First-principles data

Crystal  Space group  Functional  Remark  ΔE_mix vs. Cmc21 Ca2BiAsO6 and Cmc21 Ca2BiPO6 [meV per atom]
Bi2Ca4AsPO12  No. 8  DFT (LDA)  doubtful: it includes the strain energy of another functional's geometry  1.253